DFT results

formula, case, method, remark, result
Ba-doped tetragonal (P42/nmc) HfO₂ with Ba on 9.38% of cation sites and compensating vacancies on 4.69% of O sites, "no applied stress, one SQS realization with cell contents Hf₂₉Ba₃O₆₁", r2SCAN, "not checked against measurements; the tetragonal cell is distorted, and is tetragonal only on average", "shortest lattice parameter of the pseudocubic cell 5.150 Å; pseudocubic lattice parameter bpc, with apc ≤ bpc ≤ cpc 5.168 Å; pseudocubic long-axis length 5.200 Å"
wurtzite AlN with Li on 4.17% of the cation sites and Ta on 4.17% of the cation sites, "stress-free, one quasi-random Al44Li2Ta2N48 cell", LDA, the same calculation in r2SCAN+rVV10 missed its lab check, squared thickness-mode coupling factor k_t² 11.2 %
H-passivated Si(100)-2×1 surface made up of H–Si–Si–H dimers, "band of the rock of CH2 bonded to C and N (mixed with the rock of CH3 bonded to C; 3 modes per cell) at the reacting site after the step Si-H* + Hf(NEtMe)4 → Si-Hf(NEtMe)3* + HNEtMe, 1.2 nm² supercell", rev-vdW-DF2, the product may have lower forms, intensity-weighted ⟨ν̃_harm⟩ 772 cm⁻¹
gaseous IrOF3, name: trifluorooxoiridium, ωB97M-V without VV10//ωB97X-D3(BJ), -, μ_tot 1.86 D
reaction Ru(PhEt)(chd)* → Ru(PhEt)* + chd* on Ru(0001), "PhEt: ethylbenzene, chd: 1,3-cyclohexadiene", rev-vdW-DF2, this method puts whole depositions too far uphill, ΔE_rxn (species adsorbed separately) -2.22 eV
Ge-H scission by F⁻(aq) (SiGe model cluster: Ge(SiH₃)₃-H), "1 M etchant, 3 more waters treated explicitly, direct channel with no intermediate adduct, distinct from the lowest-lying path found", ωB97M-V/SMD//B3LYP-D4, this method missed its lab check; ωB97M-V's barriers for Ge and SiGe are far above those from measured etch rates, "overall free-energy barrier ΔG‡ (25 °C, largest climb from the reactants or any earlier minimum) 191.0 kJ/mol"
an O vacancy near the interface of amorphous HfO2 on amorphous InGaZnO4, "6.7 Å into the amorphous InGaZnO4 from interface 2, total charge 0, reaction: the O vacancy + H2 → 2 H on its cations", r2SCAN+rVV10, one path at one site in one model; may include a change elsewhere in the stack; the reactants have a lower arrangement; not checked against measurements, initial-state energy relative to the isolated neutral site and gas-phase H₂ 0.57 eV
isolated neutral Ca–V atom pair, "most stable electronic state found, E = 0 for the dissociated atoms", scalar-relativistic MP2, "not checked against measurements; far from CCSD(T), as second order isn't enough", V(r = 1.4 Å) 13.01 eV